First-principles data

PBEsol run on ordered Ba₃Sn₀.₅Ge₀.₅O (space group Fm3̄m, no. 225) (remark: doubtful: the cell and its end members may not have kept one structure) finished: ΔE_mix vs. Pm3̄m Ba₃SnO and Pm3̄m Ba₃GeO = 2.119 meV/atom